First-principles data

compound  system  functional  remark  net spin moment, q = 0 [Bohr magnetons]  shortest bond length of the O atom, to Si, charge state 0 [Å]  IAO partial charge on O (charge state 0) [e]
O_i near the SiO2/4H-SiC(11-20) interface  d = 0.8 Å from interface 1 into a-SiO2, bonding: 2 Si (q = 0), 2 Si (q = -2)  HSE06  one site in one model; the defect moves or rebonds away from this site  0.00  1.604  -0.89